Within r2SCAN, LiNdSn2O6 in Pmc21 is found to have a shear modulus of 75 GPa and a Young's modulus of 193 GPa.
ScAl3 in R-3m was studied in r2SCAN, where its density equals 3.05 g/cm³, its energy above competing phases equals 26 meV/atom, its cohesive energy equals 4.16 eV/atom and its states at Fermi level equals 0.29 per eV per atom. As measured, ScAl3 (Pm-3m) has a density of 3.032 g/cm³ (X-ray density).